DFT results

formula	symmetry	theory	result
Cs2LiNbTe4	Fddd	r2SCAN+rVV10	mean Bader atomic volume of cesium 41.8 Å^3; mean Bader atomic volume of lithium 3.9 Å^3; mean Bader atomic volume of niobium 18.3 Å^3; mean Bader atomic volume of tellurium 54.4 Å^3
DyTb<sub>2</sub>Na<sub>3</sub>Te<sub>6</sub>	#12	r2SCAN+rVV10	electron m* (∥ b) 0.39 mₑ; m<sub>e</sub>*[100] 0.39 mₑ; effective mass of electrons along the ab-plane normal 0.61 mₑ